DFT results

- pristine Pt(111), reaction [C4H9S]* + HfCl4 → Cl* + [C4H9S]HfCl3 at a full inhibitor layer of butanethiol (bound by BuSH → C4H9S* + ½ H2; 5.4 per nm²), less one molecule per cell,, A = 1.67 nm², P = 10 Pa: transition-state theory on rev-vdW-DF2//r2SCAN+rVV10 (remark: not checked against measurements; no saddle was found; the products lie above the transition state; with estimated vibrations) base-10 logarithm of the reactive sticking coefficient, 250 °C -6.6
- bare Cu(111), reaction C6H4N3* + H2O → benzotriazole + OH* at a full inhibitor layer of benzotriazole (bound by benzotriazole → C6H4N3* + ½ H2; 4.7 per nm²), 1.48 nm² cell, gas at 10 Pa: transition-state theory on rev-vdW-DF2//r2SCAN+rVV10 (remark: r2SCAN+rVV10 missed its lab check on layers' densities and losses) base-10 logarithm of the reactive sticking coefficient, 250 °C -5.4
- gas-phase oxidative addition Ru(C2H5)Cp(CO) + HCl → RuH(C2H5)CpCl(CO): transition-state theory with Eckart tunneling on ωB97M-V//ωB97X-D3(BJ) (remark: this method missed its lab check on rates; may be far slower at low pressure) log10 of the per-collision reaction probability at 100 °C in the high-pressure limit -7.3, log10 of the per-collision reaction probability at 200 °C in the high-pressure limit -6.4, log10 of the per-collision reaction probability at 300 °C in the high-pressure limit -5.8, log10 of the per-collision reaction probability at 400 °C in the high-pressure limit -5.4
- a-InGaZnO<sub>4</sub> with an OH site density of 6.9 sites/nm², reaction O-H* + Ru(EtCp)2 → O-Ru(EtCp)* + EtCpH (Ru(EtCp)2 = bis(ethylcyclopentadienyl)ruthenium) at a full inhibitor layer of (dimethylamino)trimethylsilane (bound by SiMe3(NMe2) + H* → SiC3H9* + C2H7N; 3.4 per nm²), A = 1.16 nm², P = 10 Pa: transition-state theory on HSE06-D3(BJ)//r2SCAN+rVV10 (remark: not checked against measurements; from a constrained structure, not a true saddle; one patch of a glass that a learned potential made; the slab has a lower form; with estimated vibrations) base-10 logarithm of the reactive sticking coefficient, 250 °C -50.9
- gas-phase abstraction Ir(acac)(CO)2 + H → Ir(CH3C(O)CHC(CH2)O)(CO)2 + H2, acac: acetylacetonate: transition-state theory with Eckart tunneling on ωB97M-V//ωB97X-D3(BJ) (remark: not checked against measurements) log10 of the per-collision reaction probability at 100 °C in the high-pressure limit -6.0, log10 of the per-collision reaction probability at 200 °C in the high-pressure limit -5.2, log10 of the per-collision reaction probability at 300 °C in the high-pressure limit -4.6, log10 of the per-collision reaction probability at 400 °C in the high-pressure limit -4.2
- the gas-phase addition MoOF4 + SiH2Cl2 → Mo(SiH2ClO)ClF4: transition-state theory with Eckart tunneling on ωB97M-V//ωB97X-D3(BJ) (remark: not checked against measurements; may be far slower at low pressure) log10 of the per-collision reaction probability at 100 °C in the high-pressure limit -22.4, log10 of the per-collision reaction probability at 200 °C in the high-pressure limit -18.8, log10 of the per-collision reaction probability at 300 °C in the high-pressure limit -16.5, log10 of the per-collision reaction probability at 400 °C in the high-pressure limit -14.8
- the gas-phase protolysis SiF4 + HI → SiF3I + HF: transition-state theory with Eckart tunneling on ωB97M-V//ωB97X-D3(BJ) (remark: this method missed its lab check on rates) log10 of the per-collision reaction probability at 100 °C in the high-pressure limit -27.7, log10 of the per-collision reaction probability at 200 °C in the high-pressure limit -22.5, log10 of the per-collision reaction probability at 300 °C in the high-pressure limit -19.0, log10 of the per-collision reaction probability at 400 °C in the high-pressure limit -16.6
- gas-phase reaction Al(CH3CH(CH3)O)(CH3)2 + SiF(OH)(OSiH3)2 → Al(OSiF(OSiH3)2)(CH3CH(CH3)O)(CH3) + CH4, second reactant: a molecular model of a silanol beside a fluoride; surface modeled: silica: transition-state theory with Eckart tunneling on ωB97M-V//ωB97X-D3(BJ) (remark: not checked against measurements; overstated, as the saddle lies below the reactants) log10 of the per-collision reaction probability at 100 °C in the high-pressure limit -4.7, log10 of the per-collision reaction probability at 200 °C in the high-pressure limit -5.6, log10 of the per-collision reaction probability at 300 °C in the high-pressure limit -6.2, log10 of the per-collision reaction probability at 400 °C in the high-pressure limit -6.6